{"formula": "Y2ScN3", "sg": "No. 164", "xc": "HSE06", "computed least direct gap [eV]": 1.63}
{"formula": "Ba5O4 (0 0 1) surface", "sg": "No. 87", "xc": "r²SCAN", "surface energy [J/m2]": 0.3}
{"formula": "Ca3NiTi8F40", "sg": "P1", "xc": "PBEsol", "volume [Å³/atom]": 15}
{"formula": "Ba2ZnTeO6 (1 1 1) surface", "sg": "No. 225", "xc": "PBEsol", "surface energy [J/m2]": 0.9}
{"formula": "Sm2CoGa8", "sg": "No. 123", "xc": "PBEsol", "shear modulus [GPa]": 55, "Young's modulus [GPa]": 136}
{"formula": "B4PF9", "sg": "No. 62", "xc": "HSE06", "computed least direct gap [eV]": 7.27}
{"formula": "BaMgGe", "sg": "No. 129", "xc": "r2SCAN+rVV10", "net moment [μB/atom]": 0.0}
{"formula": "chalcopyrite-ordered GaSb0.5As0.5 (1 0 2) surface", "xc": "r²SCAN", "remark": "on (102), C next to Ga, H to As and Ga", "barrier to splitting gaseous CH4 in r2SCAN [eV]": 1.831, "barrier to splitting adsorbed CH4 in r2SCAN [eV]": 1.92, "transition-state energy for splitting CH4 in r2SCAN [eV]": 1.83}
{"formula": "Ti5Sn2N3 (01-18) surface", "sg": "No. 166", "xc": "r²SCAN", "surface energy [J/m2]": 1.3}
{"formula": "Pb3TiO5 (1 0 1) surface", "sg": "No. 4", "xc": "band alignment in G0W0 (on r2SCAN's bands)", "ionisation energy by G0W0 [eV]": 6.36, "electron affinity by G0W0 at the most stable face [eV]": 2.41}
{"formula": "HfTi2N (20-21) surface", "sg": "No. 194", "xc": "r²SCAN", "surface energy [J/m2]": 2.1}
{"formula": "Lu2Ge2O7", "sg": "No. 12", "xc": "r²SCAN", "density [g/cm³]": 6.69, "energy above competing phases [meV/atom]": 37, "cohesive energy [eV/atom]": 6.06}